DFT results

* sapphire (aluminum(III) oxide), Bi substitutional on Al, charge -2, atom: Al with 6 O at 1.89 to 2.18 Å, 2.8 Å from the defect: PBEsol ΔSCF on r2SCAN geometries (remark: such values missed their lab check, which had only other elements; less sure, as charge may have moved towards the hole) core-level Al 2p binding-energy shift (relative to the perfect crystal) -1.05 eV